DFT results

## Cu9 In2 Y1 in R-3m
r2SCAN results
width of hyperbolic range: 0.00 eV
mean interband ε2 from 800 to 2500 nm: 58

## Mg5 Y6 Zn1 in Cmmm
r2SCAN results
absorption of a small sphere in water (400 to 700 nm): 19 μm²/μm³
absorption of a small sphere in water (700 to 1350 nm): 6.7 μm²/μm³